gaseous ZnMe(NCO), name: (isocyanato)(methyl)zinc by ωB97X-D3(BJ) → Hirshfeld partial charge on zinc 0.60 e, charge on the methyl ligand from Hirshfeld population analysis -0.19 e, Hirshfeld charge on the isocyanato ligand -0.42 e
gaseous ZnMe(tBu)⁺, doublet, cation of: (tert-butyl)(methyl)zinc by ωB97X-D3(BJ) → Hirshfeld partial charge on zinc 0.61 e, charge on the methyl ligand from Hirshfeld population analysis -0.03 e, tBu group charge (Hirshfeld) 0.42 e, Hirshfeld Nα − Nβ for the Zn atom 0.12, Hirshfeld spin on the Me ligand 0.12, Hirshfeld spin population on the tert-butyl ligand 0.75
gaseous Zn(SH)⁺, singlet, cation of: (sulfanyl)zinc by ωB97X-D3(BJ) → Hirshfeld partial charge on zinc 0.91 e, net Hirshfeld charge on the hydrosulfide ligand 0.09 e
gaseous ZnMe(SMe)⁻, doublet, anion of: (methanethiolato)(methyl)zinc by ωB97X-D3(BJ) (remark: the ion is at best metastable) → Hirshfeld partial charge on zinc -0.06 e, charge on the methyl ligand from Hirshfeld population analysis -0.42 e, Hirshfeld charge on the methanethiolato ligand -0.52 e, Hirshfeld Nα − Nβ for the Zn atom 0.76, Hirshfeld spin on the Me ligand 0.15, Hirshfeld spin population on the methanethiolato ligand 0.10